Within HSE06, monoclinic Na2CuAg3Cl6 (#5) (remark: doubtful: it includes the strain energy of another functional's geometry) is found to have an enthalpy of mixing ΔH_mix from the P-4m2 end members CuAgCl2 and NaAgCl2 of -1.033 meV/atom.